indium gallium aluminum nitride (InGa<sub>3</sub>Al<sub>2</sub>N<sub>6</sub>) (R3), +3% biaxial strain in the (0001) plane, other dimensions held by PBEsol -> calculated smallest direct gap 1.540 eV